Within PBE, neutral v(O) (4-fold site) in PbGeO4 (space group Cmmm) (calculated in a cell of 24 atoms) is found to have a mean outward shift of the defect site's first shell of neighbours of -0.190 Å and a largest shift of a host atom of 1.804 Å.

Neutral Os(Nb) in A15 Nb3Os (space group Pm-3n) (calculated in a cell of 32 atoms) was studied in PBE, where its mean outward shift of the defect site's first shell of neighbours equals -0.019 Å and its largest shift of a host atom equals 0.038 Å.